crystal  symmetry  system  method  calculated smallest direct gap [eV]
InSbTe3  Cm, no. 8  at 0.5 GPa  hybrid DFT (HSE06)  1.023